Calculated properties

HSE run on In4Bi2SeS in I-4m2, #119 finished: density of states within about 0.2 eV of the Fermi energy = 0.275 states/eV per atom
MS1 run on Mo3WTi2C6 in P-3m1, #164 finished: calculated Eg = 0.00 eV